DFT results

compound; symmetry; case; method; remark; result
B3-type AlN with La at 25% cation-site occupancy; -; fully relaxed, single Al36La12N48 SQS; PBEsol; not checked against measurements; relative energy (wurtzite phase = 0) -82.0 meV per formula unit
the gas-phase abstraction SiH(CH3)3 + H → Si(CH3)3 + H2; -; -; ωB97M-V//ωB97X-D3(BJ); -; "ratio of the Eckart tunneling-corrected to the uncorrected rate constant for the highest TS at 100 °C 1.8; ratio of the Eckart tunneling-corrected to the uncorrected rate constant for the highest TS at 200 °C 1.4; ratio of the Eckart tunneling-corrected to the uncorrected rate constant for the highest TS at 300 °C 1.3; ratio of the Eckart tunneling-corrected to the uncorrected rate constant for the highest TS at 400 °C 1.2"
HCO* → CO* + H* step on an Rh(111) surface pre-dosed with 6.0 CO per nm²; -; surface cell area 1.01 nm²; rev-vdW-DF2; not checked against measurements; reaction energy at infinite separation of the adsorbed species -0.85 eV
Ir(111) whose terrace holds 3.9 F atoms per nm²; -; etch step *IrF3 + *F → IrF4(g) (the Ir is an adatom, and takes F from the terrace), 1.02 nm² surface cell; rev-vdW-DF2//r2SCAN+rVV10; "not checked against measurements; the open-shell product is less sure"; "ΔE_rxn (to separated products) 2.83 eV; E_des of the gaseous product 2.29 eV; energy cost of releasing the gaseous product from its lowest adsorbed form found 2.37 eV"
gas-phase reaction GeH2F2 → GeHF2 + H; -; -; a collision-limit estimate on PBE0-D3(BJ); not checked against measurements; "log10 of the upper limit to the high-pressure-limit rate constant (s⁻¹) at 200 °C -19.9; log10 of the upper limit to the high-pressure-limit rate constant (s⁻¹) at 300 °C -13.4; log10 of the upper limit to the high-pressure-limit rate constant (s⁻¹) at 400 °C -8.8"
the gas-phase ion-pair formation e⁻ + GaOCl → GaCl⁺ + O⁻ + e⁻; -; -; B2GP-PLYP-D3(BJ)//ωB97X-D3(BJ); not checked against measurements; thermochemical threshold at 0 K 11.61 eV
amorphous HfO2 with 6.7 OH/nm²; -; "tricarbonyl(trimethylenemethane)ruthenium adsorbed on a full inhibitor layer of ethanol (bound by EtOH + OH* → C2H5O* + H2O; 5.9 per nm²), less one molecule per cell,, 1.19 nm² supercell"; transition-state theory on optB88-vdW//r2SCAN+rVV10; "not checked against measurements; one patch of a glass that a learned potential made; with estimated vibrations"; "Ea(molecular desorption, 250 °C) in the Arrhenius rate law 0.70 eV; decadic logarithm of the molecular desorption rate constant in s⁻¹ at 150 °C 9.2; decadic logarithm of the molecular desorption rate constant in s⁻¹ at 250 °C 10.8; decadic logarithm of the molecular desorption rate constant in s⁻¹ at 350 °C 11.9"
monoclinic ZrO2; P21/c; vacancy of O next to a vacancy of O, in its lowest form at each charge; r²SCAN; "its two charges lie on unlike sites or axes; not checked against measurements"; "transition level ε(0/−) measured from the VBM 3.93 eV; pressure derivative of the (0/-1) level position above the valence-band maximum 8 meV/GPa; d(EC − ET)/dp, 0/-1 level -7 meV/GPa"
a-SiCN:H with 39 at.% H (modeled as Si36N22C28H54); -; reaction Si-CH3 + HBr → Si-Br + CH4 of one molecule with one Si-CH3 bond, attack at the Si of one SiN2C2 unit, 1.86 Å bond taken as typical, leaving C attached to 3 H and 1 Si at 110°, 111° and 112° to this bond; rev-vdW-DF2 on r2SCAN+rVV10 geometries; "the same calculation in r2SCAN+rVV10 missed its lab check on reaction energies; the glass is a bond-switching model"; ΔEr (free gas + empty glass → reacted glass + free gaseous byproduct, < 0 if favorable) -1.17 eV
cubic Y2O3; Ia-3; scandium dopant on an yttrium site (Sc_Y), substitutional site 8a, coordination number 6 with O ligands, mean bond length at the site 2.28 Å; r²SCAN; -; scandium Bader net charge at a total defect charge of 0 2.12 e
gas-phase dissociative electron attachment e⁻ + BCl(NEtMe) → BCl⁻ + NEtMe; -; -; PBE0-D3(BJ)//ωB97X-D3(BJ); not checked against measurements; thermochemical threshold at 0 K 3.74 eV
one added water molecule (whole or as two hydroxyls) in amorphous In-Ga oxide (In:Ga = 3:1); -; at a site beside a void where it rests at charge 0 as two hydroxyls, with O bonded to Ga at 1.95 Å, In at 2.14 Å, In at 2.30 Å, and O bonded to Ga at 1.88 Å, In at 2.24 Å; r²SCAN; "a learned potential made the glass; not checked against measurements, and a related check on crystals missed; one site in one model; includes a lasting rearrangement of the glass"; ΔE(molecule → 2 OH) -0.52 eV